According to MACE-MPA-0 (machine-learned potential), a neutral In vacancy (site 2 of 2) in Sc2In2GaN5 (R3m) (30-atom cell, from the pure elements) has an E_f of 1.6 eV.
At the PET-MAD-S 1.6 (machine-learned potential) level, a neutral carbon vacancy defect in Hf4CN2 (I4/mmm, tetragonal) (35-atom supercell, referenced to the pure elements) shows an E_f of 2.6 eV.
At the r²SCAN+rVV10 level, a neutral lead vacancy defect in a sheet of Sn3PbO4 (tin lead oxide) (32-atom supercell, referenced to the pure elements) (remark: doubtful: it includes the strain energy of another functional's geometry) shows an E_f of 2.9 eV.
At the PET-OMat-S (machine-learned potential) level, a neutral titanium vacancy defect in TiSnS3Te (P3m1, trigonal) (24-atom supercell, referenced to the pure elements) (remark: doubtful: it includes the strain energy of another functional's geometry) shows an E_f of 3.7 eV.
According to r²SCAN+D3(BJ), a neutral hafnium vacancy defect in HfZrSe3Te (P3m1, trigonal) (24-atom supercell, referenced to the pure elements) has an E_f of 5.2 eV.
At the PET-MAD-S 1.6 (machine-learned potential) level, a neutral Ta vacancy (site 2 of 2) in Ta3NbC4 (P-6m2) (32-atom cell, from the pure elements) shows an E_f of 4.9 eV.
At the r2SCAN level, a neutral zinc vacancy defect (site 4 of 6) in Zn3SeTe2 (P3m1, trigonal) (36-atom supercell, referenced to the pure elements) shows an E_f of 2.4 eV.
According to PBE, a neutral Ga vacancy (site 2 of 4) in Ga4N3P (P3m1) (32-atom cell, from the pure elements) has an E_f of 0.6 eV.
At the PET-OMAD-S (machine-learned potential) level, a neutral Ta vacancy (site 2 of 2) in Hf2Ta3C5 (C2/m) (30-atom cell, from the pure elements) shows an E_f of 5.0 eV.
According to revPBE, a neutral platinum vacancy defect in a sheet of PtS2 (platinum sulfide) (36-atom simulation cell, Pt-rich chemical potentials) has an E_f of 4.8 eV.
According to LDA, a neutral aluminum vacancy defect in AlB3P2As2 (R3m, rhombohedral) (32-atom supercell, referenced to the pure elements) has an E_f of 1.5 eV.
According to MACE-MPA-0 (machine-learned potential), a neutral sulfur vacancy defect (next to 2 Mo and 1 W) in a sheet of ordered W0.5Mo0.5S2 (36-atom supercell, referenced to the pure elements) has an E_f of 2.6 eV.
According to SevenNet-l3i5 (machine-learned potential), neutral interstitial zirconium in baddeleyite (ZrO2) (24-atom simulation cell, Zr-rich chemical potentials) has an E_f of 3.9 eV.
According to MACE-MPA-0+D3(BJ) (machine-learned potential), a neutral zirconium vacancy defect (6-fold site) in ordered Zr1.5Hf1.5N4 (Imm2, orthorhombic) (28-atom supercell, referenced to the pure elements) has an E_f of 9.7 eV.
At the MACE-MPA-0 (machine-learned potential) level, neutral interstitial phosphorus in NaCdP (sodium cadmium phosphide) (P6_3mc, hexagonal) (24-atom supercell, referenced to the pure elements) shows an E_f of 0.6 eV.
According to r2SCAN, a neutral phosphorus vacancy defect (next to 1 Ga and 3 In) in InGa2P3 (indium gallium phosphide) (P6_3mc, hexagonal) (36-atom supercell, referenced to the pure elements) has an E_f of 2.4 eV.
According to r2SCAN, neutral interstitial chromium in Rb3Cr2Cl9 (rubidium chromium chloride) (P6_3/mmc, hexagonal) (28-atom supercell, referenced to the pure elements) (remark: doubtful: it includes the strain energy of another functional's geometry) has an E_f of -0.2 eV.
At the PBEsol level, a neutral H interstitial in hexagonal diamond Si (P63/mmc) (36-atom cell, from the pure elements) shows an E_f of 1.4 eV.
According to PBEsol, a neutral sulfur vacancy defect in alpha-NaFeO2-type KBiS2 (28-atom supercell, referenced to the pure elements) has an E_f of 2.2 eV.
According to SevenNet-l3i5 (machine-learned potential), a neutral S vacancy in CuC2N2S2 (P-1) (28-atom cell, from the pure elements) (remark: doubtful: it includes the strain energy of another functional's geometry) has an E_f of 1.0 eV.
According to MACE-MPA-0 (machine-learned potential), a neutral lanthanum vacancy defect in La-Hg compound LaHg2 (P6/mmm, hexagonal) (biaxially strained by -1% in the (0001) plane, supercell of 36 atoms, lanthanum-rich) has an E_f of 2.0 eV.
At the PET-OMat-S (machine-learned potential) level, a neutral nitrogen vacancy defect (next to 2 Hf and 4 Ti) in HfZrTi2N4 (hafnium zirconium titanium nitride) (Pmmm, orthorhombic) (32-atom supercell, referenced to the pure elements) shows an E_f of 2.9 eV.
According to r²SCAN+D4+SOC, a neutral Se-on-S antisite in In2Ga2SSe3 (P3m1) (under +1% of biaxial strain in the (0001) plane (on the ordered crystal's own axes), 32-atom cell, from the pure elements) (remark: doubtful: it includes the strain energy of another functional's geometry) has an E_f of 0.1 eV.
According to SevenNet-l3i5 (machine-learned potential), a neutral tellurium-on-germanium antisite in rhombohedral GeTe (32-atom simulation cell, Te-rich chemical potentials) has an E_f of 0.4 eV.